First-principles data

* W₃Ta₅ (P4/mmm): HSE06 hybrid DFT volume 17.1 Å³/atom
* Mo₂Zr₃TiC₃ (P3m1): DFT (PBEsol) volume 14.4 Å³/atom
* Sc₂Cu₂STe₃ (C2): DFT (PBEsol) volume 22.2 Å³/atom
* Ga₂TeSe (P6̄m2): optPBE-vdW volume 29.1 Å³/atom
* Cd₂SeTe (P3m1): r2SCAN+SOC volume 32.0 Å³/atom
* ZrPtCoZn (I-4m2): PET-OMat-S (machine-learned potential) volume 15.6 Å³/atom
* YAg₅ (P4/mmm): r2SCAN meta-GGA volume 19.5 Å³/atom
* HfIr2Zn (P4/mmm): OFR2 volume 15.1 Å³/atom
* Pt₂S₂SeTe (P1): vdW-DF3-opt1 volume 19.8 Å³/atom
* HfMo2SiC4 (P3m1): DFT (PBEsol) volume 12.6 Å³/atom
* La4Pd2Zn2BC (I4/mmm), +2.4% uniaxial strain along [100]: r2SCAN+SOC volume 23.5 Å³/atom
* Ti₂HfTe₆ (P3̄1m): HSE06+D3(BJ) volume 25.8 Å³/atom
* LaInSiSn (Pmmm): r2SCAN+SOC volume 24.9 Å³/atom
* NbTaSi₃C₅ (P3m1): r2SCAN+SOC volume 11.9 Å³/atom
* In₅AsP₂SO₂ (Pmm2): r2SCAN+rVV10 volume 24.6 Å³/atom
* SrRaF₂ (R3̄m): HSE06 hybrid DFT volume 30.5 Å³/atom